First-principles data

According to transition-state theory on optB88-vdW//r2SCAN+rVV10, the reaction MoO2Cl2 → MoO2Cl* + Cl* at a full inhibitor layer of isopropanol (bound by iPrOH → C3H7O* + ½ H2; 3.9 per nm²) on clean molybdenum (110) surface (1.54 nm² surface unit cell, gas-phase pressure of 10 Pa) (remark: not checked against measurements; an upper limit; the inhibitors move aside, over an unknown barrier; with estimated vibrations) has a log10 of the fraction of impinging molecules that react at 400 °C of 0.0.
At the transition-state theory on optB88-vdW//r2SCAN+rVV10 level, the reaction Mo(PhEt)2 → C16H19Mo* + H* (by C-H scission; Mo(PhEt)2 = bis(ethylbenzene)molybdenum) at a full inhibitor layer of pyridine (bound by pyridine → C5H4N* + ½ H2; 4.7 per nm²) on bare W(110) (1.48 nm² cell, gas at 10 Pa) (remark: not checked against measurements; a structure isn't fully relaxed; the inhibitors move aside, over an unknown barrier; with estimated vibrations) shows a log10 of the fraction of impinging molecules that react at 250 °C of -16.1.
At the transition-state theory on optB88-vdW//r2SCAN+rVV10 level, the reaction O-H* + MoO2Cl2 → O-MoO2Cl* + HCl at a full inhibitor layer of trimethoxy(propyl)silane (bound by Si(nPr)(OMe)3 + H* → SiC5H13O2* + CH4O; 1.8 per nm²), less one molecule per cell, on TiN(111), with a full layer of O in the places of the next N, and H on one O in three (1.62 nm² cell, gas at 10 Pa) (remark: not checked against measurements; from a constrained structure, not a true saddle; the products lie above the transition state; with estimated vibrations) shows a log10 of the fraction of impinging molecules that react at 400 °C of -0.1.